First-principles data

## Li2RaBaH6 [P6_3/mmc, No. 194]
r2SCAN results
total magnetic moment per atom: 0.0 μB per atom